Q: What does r2SCAN+rVV10 give for ZnGe3O4 (Pmm2)?
A: The m_e* is 0.64 m_e.

Task: estimate the r2SCAN meta-GGA result for Ga6AlP3Bi4 (R3m).
Answer: density ρ 6.100 g/cc, mean nearest-neighbour distance 2.522 Å, unit-cell parameter a 4.218 Å, cell length c 72.83 Å and average nearest-neighbor distance at the 4-coordinate Bi site 2.678 Å

Q: What does B3LYP give for CdSbP (C2) (+1.5% uniaxial strain along [100])?
A: The volume per atom is 29.1 Å^3/atom.

Q: What does DFT (PBEsol) give for ZrCuGa (P-6m2)?
A: The mean density of states in a window of roughly ±0.4 eV centred on E_F is 0.492 states/eV per atom, the Hill-averaged shear modulus G_H is 81.60 GPa, the VRH-averaged elastic modulus E is 203.6 GPa, the C11 is 248.6 GPa, the C12 is 94.58 GPa and the C13 is 87.29 GPa.

Q: What does PET-OMAD-S (machine-learned potential) give for Cs2Na2HfSe3S (P1)?
A: The lowest ω_opt(Γ) (< 0 if imaginary) is 26.33 cm^-1.

Q: What does rSCAN give for InMnO3 (P63/mmc) (at 3 GPa)?
A: The magnetic moment per atom is 0.80 μ_B/atom.

Task: estimate the DFT (PBEsol) result for Mg3Sc2Ru (P4/mmm).
Answer: E_f -0.27 eV per atom

Q: What does DD-RSH-CAM+SOC give for SrNiTeO6 (P312) (+3.6% biaxial strain in the (0001) plane, other dimensions held)?
A: The calculated direct gap E_g,dir is 4.346 eV.

Q: What does GW (G0W0 from HSE06) give for CGe2Si5 (I-42m) (shear strain of +2.25% between the [110] and [001] directions)?
A: The calculated band gap is 0.86 eV.

Q: What does r2SCAN meta-GGA give for Sr2BaIn (P4mm) (on the lattice of Sr2BaAl) (remark: without LO-TO splitting)?
A: The ω_max(Γ) is 106 cm^-1.

Q: What does EAM (force field) give for Au3Ag2 (C2/m) (biaxially strained by +2.4% in the (001) plane, cell otherwise fixed) (remark: without LO-TO splitting)?
A: The ω_max(Γ) is 137 cm^-1.

Task: estimate the SOGGA result for CdHgSTe (Pmm2).
Answer: E_f -0.29 eV per atom

Task: estimate the r2SCAN meta-GGA result for TiNbGaC (P-6m2).
Answer: mean density of states in a window of roughly ±0.2 eV centred on E_F 0.295 states/eV per atom

Q: What does DFT-LDA give for Li2AlBSe4 (I-4)?
A: The volume per atom is 19.7 Å^3/atom.

Q: What does GW (G0W0 from HSE06) give for Cu2CdSiSeTe3 (Cm) (-1% uniaxial strain along [100])?
A: The calculated direct gap E_g,dir is 1.265 eV.

Task: estimate the HSE06 hybrid DFT result for Mg4SnS3Se2 (Imm2).
Answer: E_f -1.22 eV per atom